Simulation summary

1. CdSiN2 (No. 122), at 20 GPa: PBEsol static dielectric constant ε_0 9.7
2. Na2ZrF6 (sodium hexafluorozirconate) (No. 162): PBEsol static dielectric constant ε_0 6.3
3. Ba3MoO6 (No. 12): PBEsol static dielectric constant ε_0 40.8
4. HfTiN2O (I4mm), +1.6% biaxial strain in the (110) plane, other dimensions held: PBEsol (remark: doubtful) static dielectric constant ε_0 29.7
5. YScSbAsO8 (No. 119): r2SCAN static dielectric constant ε_0 19.4
6. Mg6SO3Se2 (P1), +3% biaxial strain in the (100) plane, other dimensions held: PBEsol static dielectric constant ε_0 10.0
7. Cs2BaCd2Se4 (No. 12): PBEsol static dielectric constant ε_0 10.7
8. La4N2S3 (No. 15), +1.5% uniaxial strain along [010]: r2SCAN static dielectric constant ε_0 21.0
9. GaAl4SbAs4 (Imm2), at 6 GPa: r2SCAN (remark: doubtful) static dielectric constant ε_0 10.6
10. Li2AgPS4 (I-42m): r2SCAN static dielectric constant ε_0 7.4
11. InNbS4 (No. 13): r²SCAN+D3(BJ)-ATM (remark: doubtful) static dielectric constant ε_0 65.3
12. Li2InGaSe4 (No. 82), at 6 GPa: PBEsol static dielectric constant ε_0 8.8
13. RbCa2O6I (No. 148): r2SCAN static dielectric constant ε_0 8.6
14. orthorhombic barium disilicide (No. 62), +1.6% biaxial strain in the (010) plane, other dimensions held: r2SCAN (remark: doubtful) static dielectric constant ε_0 17.7
15. NaAgF6 (No. 148), +2% uniaxial strain along [1-100], other dimensions held: r2SCAN static dielectric constant ε_0 4.1
16. cubic perovskite CsYbCl3, +1.6% uniaxial strain along [110]: PBEsol static dielectric constant ε_0 9.6